| Formula | Space group | Functional | Shear modulus G [GPa] | Elastic modulus [GPa] |
|---|---|---|---|---|
| Ag4Hg3Sn2Se9 | P1 | r²SCAN+rVV10 | 10 | 27 |
| Cu₃La₂Pt | Fmmm | DFT (r2SCAN) | 14 | 40 |
| Li3Ni2Al4 | P-3m1 | DFT (r2SCAN) | 66 | 158 |
| AlFe₂Tm | P6₃/mmc | DFT (r2SCAN) | 53 | 135 |